1. InAu2 (space group I4/mmm, no. 139): PBEsol+D3(BJ) calculated band gap 0.00 eV
2. PtSnS2Se2, two-dimensional structure, biaxially strained in plane by +2.4%: HSE ionization energy 6.30 eV
3. AgAlO2 (space group P63/mmc): GW (G₀W₀@PBEsol) calculated smallest direct gap 3.718 eV
4. GaAl2BAs4 (space group P-42m, no. 111), biaxially strained by +1.2% in the (001) plane: GGA-PBEsol lattice constant a 5.509 Å, lattice constant c 5.427 Å, density 4.377 g/cm³, mean distance to the nearest neighbour 2.270 Å, shortest distance from B to its first shell of neighbours 2.160 Å, longest distance from B to its first shell of neighbours 2.160 Å
5. ordered Mg0.5Cd0.5Te (space group P-4m2, no. 115), +2.4% strain along the [001] axis, no transverse cell relaxation: SevenNet-l3i5 (machine-learned potential) energy relative to the unstrained cell 2.636 meV/atom, uniaxial stress, positive in tension 0.977 GPa
6. Hf3Te4 (space group R-3m, no. 166), biaxially strained by -0.75% in the (0001) plane: rev-vdW-DF2 density of states within about 0.2 eV of the Fermi level 0.796 states/eV per atom
7. Ni2CdLiF7 (space group Imma, no. 74): r²SCAN largest spin moment on one atom 1.750 μB
8. HgPbSeTe (space group R3m, no. 160): vdW-DF formation energy -0.31 eV per atom